Simulation summary

Formula & Case & Method & Remark & Result \\
\hline
a-SiO$_{2}$ surface with an areal OH density of 4.1 × 10¹⁴ cm⁻² & reaction O-H* + SiH(NMe2)3 → O-Si(NMe2)3* + H2 (first ligand exchange), 1.45 nm² surface cell & r2SCAN+rVV10 & one patch of a glass that a learned potential made & zero-point correction to the activation barrier (from the adsorbed state) -0.12 eV; zero-point correction to the transition-state energy (relative to the separated reactants) -0.11 eV; zero-point correction to the adsorption energy before reaction 0.01 eV; zero-point correction to the reaction energy (from the separated reactants to the separated products) -0.23 eV \\
otherwise chlorine-terminated Si(001)-2×1 surface & reaction SiF4(g) → SiF3* + F* (dissociative adsorption) at the two atoms of one dimer (bare Si and bare Si), 2.36 nm² surface cell & r2SCAN+rVV10 & - & zero-point correction to the activation barrier (from the adsorbed state) 0.00 eV; zero-point correction to the transition-state energy (relative to the separated reactants) 0.01 eV; zero-point correction to the adsorption energy before reaction 0.01 eV; zero-point correction to the reaction energy (from the separated reactants to the product) 0.02 eV \\
chlorine-passivated germanium (110) surface & reaction H(g) + Cl* → HCl(g) (abstraction by a radical) at a surface Ge atom, surface cell area 1.36 nm² & r2SCAN+rVV10 & includes the strain of a crowded layer & zero-point correction to the activation barrier (from the adsorbed state) -0.02 eV; zero-point correction to the transition-state energy (relative to the separated reactants) 0.01 eV; zero-point correction to the adsorption energy before reaction 0.03 eV; zero-point correction to the reaction energy (from the separated reactants to the separated products) 0.14 eV \\
otherwise clean Si(001)-(2×1) surface & reaction H* + H* → H2(g) (recombinative desorption) at the two atoms of one dimer (Si-H and Ge-H), surface cell area 2.36 nm² & r2SCAN+rVV10 & other bonds change too; the surface rearranged as it relaxed & zero-point correction to the activation barrier -0.10 eV; zero-point correction to the reaction energy (to the separated products) -0.16 eV \\
β-Si3N4(0001) with 6.0 NH2 and 6.0 NH per nm² & etch step (*N)2(*NH)Si(OCH3) + H2O(g) → (*N)2Si(OCH3)(OH)···*NH2 (H2O adding across the Si-N back bond (to *NH)), 1.50 nm² cell & r2SCAN+rVV10 & - & zero-point correction to the activation barrier (from the adsorbed state) -0.08 eV; zero-point correction to the transition-state energy (relative to the separated reactants) 0.00 eV; zero-point correction to the adsorption energy before reaction 0.08 eV; zero-point correction to the reaction energy (from the separated reactants to the product) 0.16 eV \\
otherwise H-passivated 4H-SiC(0001) & reaction N2(g) → N2* (addition to dangling bonds; one N atom bonds to each site) at two neighbouring top atoms (bare Si and bare Si), surface cell area 0.98 nm² & r2SCAN+rVV10 & its electronic state is in doubt & zero-point correction to the activation barrier (from the adsorbed state) -0.02 eV; zero-point correction to the transition-state energy (relative to the separated reactants) 0.02 eV; zero-point correction to the adsorption energy before reaction 0.01 eV; zero-point correction to the reaction energy (from the separated reactants to the product) 0.08 eV \\
clean monoclinic HfO$_{2}$($\bar{1}$11) & reaction MoF6 → MoF5* + F* (dissociative adsorption), surface cell area 1.31 nm² & r2SCAN+rVV10 & the saddle covers only a later part of the step & zero-point correction to the activation barrier (from the start of the path) 0.00 eV; zero-point correction to the transition-state energy (relative to the separated reactants) 0.02 eV \\
hydroxylated monoclinic ZrO$_{2}$($\bar{1}$11) with 4.5 bridging OH/nm² & reaction O-H* + O-Zr(NMe2)3* → (O)2Zr(NMe2)2* + HNMe2 (later ligand exchange; following O-H* + Zr(NMe2)4 → O-Zr(NMe2)3* + HNMe2; the grafted Zr is bonded to two O of the surface), surface cell area 1.33 nm² & r2SCAN+rVV10 & - & zero-point correction to the activation barrier -0.13 eV \\